| crystal | symmetry | functional | result | experimental value |
|---|---|---|---|---|
| Eu2VO4 (europium vanadium oxide) | C2/m | r2SCAN+U | Curie temperature 248 K; mean field temperature 515 K; Curie Weiss temperature 74 K; magnon bandwidth 380 meV; spin wave stiffness 48 meV Å²; exchange stiffness 3.2 pJ/m | - |
| AgMoBr6 (silver molybdenum bromide) | R-3 | r2SCAN meta-GGA | Curie temperature 368 K; mean field temperature 435 K; Curie Weiss temperature 435 K; spin wave stiffness 2260 meV Å²; exchange stiffness 4.2 pJ/m | - |
| Ti-Ni compound Ti2Ni | Fd-3m | r2SCAN meta-GGA | Curie temperature 8.1 K | - |
| AgCuPtO4 (silver copper platinum oxide) | Imma | r2SCAN meta-GGA | Curie temperature 84 K; mean field temperature 95 K; Curie Weiss temperature 95 K | - |
| Ca2LaMn2O7 | I4/mmm | r2SCAN meta-GGA | Curie temperature 253 K; mean field temperature 405 K; Curie Weiss temperature 405 K; magnon bandwidth 96 meV; spin wave stiffness 98 meV Å²; exchange stiffness 1.9 pJ/m | Curie temperature 231 K (layered perovskite, approximate) |
| Zr-Mn-Au compound Zr6MnAu2 | P-62m | r2SCAN meta-GGA | Curie temperature 256 K; mean field temperature 330 K; Curie Weiss temperature 330 K; magnon bandwidth 132 meV | - |
| Sr-Co-Rh-In compound Sr2CoRhIn4 | Amm2 | r2SCAN meta-GGA | Curie temperature 167 K; mean field temperature 222 K; Curie Weiss temperature 222 K; magnon bandwidth 149 meV | - |
| VSbO2 | C2/m | r2SCAN meta-GGA | Curie temperature 67 K; mean field temperature 106 K; Curie Weiss temperature 106 K; magnon bandwidth 44 meV | - |
| Ba4TaP4 | P42/nmc | r2SCAN meta-GGA | Curie temperature 53 K; mean field temperature 86 K; Curie Weiss temperature 86 K; magnon bandwidth 306 meV | - |
| CaEu(OH)2I2 | Cm | r2SCAN+U | Curie temperature 1.3 K; mean field temperature 1.8 K; Curie Weiss temperature 1.8 K; magnon bandwidth 0.21 meV; spin wave stiffness 0.68 meV Å²; exchange stiffness 0.01 pJ/m | - |
| Li3Eu2NbN4 | C2/c | r2SCAN+U | Curie temperature 26 K; mean field temperature 37 K; Curie Weiss temperature 37 K; magnon bandwidth 5.3 meV; spin wave stiffness 7.8 meV Å²; exchange stiffness 0.32 pJ/m | - |
| La-Sn-Bi compound La8Sn3Bi3 | C2 | r2SCAN meta-GGA | Curie temperature 114 K; mean field temperature 139 K; Curie Weiss temperature 139 K; magnon bandwidth 322 meV | - |
| AgFeCr4Se8 (silver iron chromium selenide) | F-43m | r2SCAN meta-GGA | Curie temperature 265 K; mean field temperature 438 K; Curie Weiss temperature -180 K; magnon bandwidth 112 meV; spin wave stiffness 214 meV Å²; exchange stiffness 2.0 pJ/m | - |
| RbTl2MnI6 (rubidium thallium manganese iodide) | P1 | r2SCAN meta-GGA | Curie temperature 97 K; mean field temperature 126 K; Curie Weiss temperature 126 K; spin wave stiffness 152 meV Å²; exchange stiffness 0.60 pJ/m | - |
| Sc-Ni-Au compound ScNi4Au | F-43m | r2SCAN meta-GGA | Curie temperature 113 K | - |
| Ti-V-Ni compound TiVNi6 | P-6m2 | r2SCAN meta-GGA | Curie temperature 128 K; spin wave stiffness 588 meV Å²; exchange stiffness 2.5 pJ/m | - |